DFT results

r2SCAN+rVV10 run on midpoint structure between the AbbA BccB and AbbA CaaC registries of R-stacked bilayer InSe, stacking order: bottom → top, anions: uppercase, applied field: D/ε0 out of plane, positive direction: up, geometry: fixed (remark: not checked against measurements) finished: energy relative to AbbA BccB stacking at -2 V/nm = 18.78 meV per unit cell, energy relative to AbbA BccB stacking at -1 V/nm = 18.83 meV per unit cell, energy relative to AbbA BccB stacking at -0.4 V/nm = 18.84 meV per unit cell, energy relative to AbbA BccB stacking at 0 V/nm = 18.84 meV per unit cell, energy relative to AbbA BccB stacking at 0.4 V/nm = 18.83 meV per unit cell, energy relative to AbbA BccB stacking at 1 V/nm = 18.81 meV per unit cell